Computed values

Task: estimate the r2SCAN meta-GGA result for CuSe [P63mc].
Answer: unscreened intraband plasma energy 4.95 eV, lowest principal unscreened plasma frequency 4.76 eV, ħω of the lowest plasmon 2.43 eV, width of the transparent region above the plasmon frequency 0.01 eV, negative of the ratio of the real to the imaginary part of the permittivity at 633 nm 4.1 and solar absorptivity of the opaque material 34 %

Q: What does r2SCAN+rVV10 give for BaAuN [C2/m]?
A: The plasma energy is 0.82 eV, the root-mean-square Fermi velocity is 2.30 ×10⁵ m/s, the ρλ is 183 ×10⁻¹⁶ Ω m², the smallest principal plasma frequency is 0.64 eV, the ħω_p (max) is 1.06 eV and the resistivity–mean free path product along the best axis is 118 ×10⁻¹⁶ Ω m².

Task: estimate the r2SCAN meta-GGA result for Ba$_{2}$Ge$_{3}$ [Imm2, No. 44].
Answer: formation energy -0.56 eV per atom

Task: estimate the r2SCAN meta-GGA result for Ca$_{2}$PdSn$_{6}$ [Amm2, No. 38].
Answer: average net Bader charge per Ca atom 1.40 e, average net Bader charge per Pd atom -1.01 e and average net Bader charge per Sn atom -0.30 e

Q: What does r2SCAN meta-GGA give for Hf$_{2}$ZrNi$_{4}$Bi$_{2}$Sb$_{2}$ [I$\bar{4}$2m, No. 121]?
A: The basal-plane hole effective mass is 0.37 m0.

Task: estimate the r2SCAN+rVV10 shifted to the HSE06 gap result for CsNaZrCl$_{6}$ [P$\bar{3}$1c, No. 163].
Answer: n(E ⊥ c) at 589 nm 1.68 and refractive index at 589 nm for light polarized along c 1.69

Q: What does r2SCAN+rVV10 give for BaScTe$_{2}$F [P4/mmm, No. 123]?
A: The calculated E$_{gap}$ is 0.46 eV.

Task: estimate the r2SCAN+rVV10 result for C$_{7}$H$_{6}$N$_{4}$ [P2$_{1}$/c, No. 14].
Answer: convex hull distance ΔE$_{hull}$ 297 meV per atom, atomisation energy per atom 5.02 eV per atom and density ρ 1.49 g/cm^3